Simulation summary

HSE06 hybrid DFT gives a Csᵢ× center in CsCl-type CsI (Pm-3m) (32-atom cell) (remark: doubtful) a net spin moment of the cell of 1 μB.
GGA-PBEsol gives a Cd_Na center in NaYS₂ (sodium yttrium sulfide) (R-3m) (25% Cd) (remark: doubtful) a net spin moment of the cell of 0.186 μB and a largest spin moment on one atom of 0.034 μB.
PBEsol+D3(BJ) gives a Zn_Cu center in 3R-LaCuO₂ (25% Zn) a net spin moment of the cell of 1 μB and a largest spin moment on one atom of 0.117 μB.
GGA-PBE predicts that a neutral Hf vacancy in HfSnSe4 (P-3m1) (24-atom cell) (remark: doubtful: the moment doesn't fit the electron count, so bands are partly filled on this k-mesh) has a net spin moment of the cell of 0.546 μB and a largest spin moment on one atom of 0.103 μB.
r2SCAN meta-GGA predicts that a N_O center (site 2 of 3) in NaLaZr₂O₆ (sodium lanthanum zirconium oxide) (Imm2) (1 in 18) has a net spin moment of the cell of 1 μB and a largest spin moment on one atom of 0.559 μB.
GGA-PBEsol predicts that a Va_O× center (next to 2 Nb) in K₂TaNbO₆ (potassium tantalum niobium oxide) (P4/mmm) (30-atom cell) (remark: doubtful) has a net spin moment of the cell of 0.412 μB and a largest spin moment on one atom of 0.069 μB.
mBJ predicts that a Va_F× center in perovskite KMgF₃ (40-atom cell) has a net spin moment of the cell of 1 μB and a largest spin moment on one atom of 0.033 μB.
r2SCAN meta-GGA gives a B_Si center in HfSiC₂ (R3m) (1 in 7) a net spin moment of the cell of 1 μB and a largest spin moment on one atom of 0.152 μB.
RPBE gives a P_S center (next to 2 Mg and 2 Zn) in ordered Mg₀.₂₅Zn₀.₇₅S (Pmm2) (under +3% of biaxial strain in the (001) plane, 25% P) (remark: doubtful) a net spin moment of the cell of 0.336 μB and a largest spin moment on one atom of 0.218 μB.
GGA-PBEsol gives P substituting for Se in Cd6S5Se (P3m1) (1 in 4) (remark: doubtful: the moment doesn't fit the electron count, so bands are partly filled on this k-mesh) a net spin moment of the cell of 0.556 μB and a largest spin moment on one atom of 0.145 μB.
LAK gives a Mg_Sb center (site 2 of 3) in BiSb₃Se₂Te₄ (R3m) (16.7% Mg) (remark: doubtful) a net spin moment of the cell of 0.135 μB and a largest spin moment on one atom of 0.020 μB.
DFT-LDA gives a Fe_Bi× center (site 2 of 2) in ScBi₂FeO₆ (scandium bismuth iron oxide) (R3) (30-atom cell) (remark: not the ground state) a net spin moment of the cell of 20 μB and a largest spin moment on one atom of 4.109 μB.